Calculated properties

Q: What does rev-vdW-DF2 give for the Ni(CO)4 adsorbate on the NiSi(111) slab with mixed Ni–Si termination and a pre-existing Cl adlayer of 5.2 atoms/nm² (1.16 nm² surface supercell) (remark: an adsorbed state may be short-lived)?
A: The Ni–C bond length in the adsorbate is 1.81 Å and the C–O bond length in the adsorbate is 1.15 Å.

Q: What does GGA-PBEsol give for the band of the antisymmetric Hf-Cl stretch of Cl bonded to Hf (mixed with the torsion of OH bonded to Si; one mode per cell) at the reacting site before the step O-HfCl3* + H → O-HfCl2* + HCl (earlier: HfCl4 binds at O-H and loses Cl as HCl) on α-cristobalite SiO2(101) with 4.9 single silanols per nm² (1.6 nm² cell) (remark: not checked against measurements; less sure, as it couples to atoms that were held; rough, from few k-points)?
A: The per-cell infrared absorption intensity summed over x and y in the surface plane is 23 km/mol.